DFT results

Task: estimate the r2SCAN on r2SCAN+rVV10 geometries result for a suspended 6-cation-layer-thick TiO2 membrane cut parallel to the (101) plane of anatase (I41/amd) (2×1 cell, bare, doped with 1 Zr for Ti per 39 Å² cell, dopants in the outermost cation layer) (remark: not checked against measurements).
Answer: solution energy (taking up monoclinic ZrO2 and giving off rutile TiO2) 0.505 eV per Zr and E_vac offset change vs. undoped film (dopant-side face − far face) 0.15 eV